DFT results

Task: estimate the r2SCAN+rVV10 result for C₆H₈Br₂HgN₂ [P-1].
Answer: minimum hydrogen–carbon bond distance d_min 1.09 Å, minimum nitrogen–carbon bond distance d_min 1.33 Å, minimum nitrogen–mercury bond distance d_min 2.51 Å and minimum mercury–bromine bond distance d_min 2.53 Å

Task: estimate the r2SCAN meta-GGA result for Ti₄AlSn [C2/m].
Answer: absorption cross section per unit volume of a small sphere in water from 400 to 700 nm 13 μm²/μm³ and absorption cross section per unit volume of a small sphere in water from 700 to 1350 nm 4.5 μm²/μm³

Q: What does r2SCAN meta-GGA give for La2Pd3Zn2 [C2/m]?
A: The imaginary dielectric function ε_2 (interband only) at 0.5 eV is 66, the imaginary dielectric function ε_2 (interband only) at 0.75 eV is 46, the imaginary dielectric function ε_2 (interband only) at 1 eV is 41, the imaginary dielectric function ε_2 (interband only) at 1.25 eV is 30, the imaginary dielectric function ε_2 (interband only) at 1.5 eV is 20 and the imaginary dielectric function ε_2 (interband only) at 2 eV is 13.

Task: estimate the r2SCAN meta-GGA result for LaMgSn₂ [P4/mmm].
Answer: R at λ = 450 nm 57 %, R at λ = 550 nm 59 %, R at λ = 633 nm 64 % and R at λ = 650 nm 65 %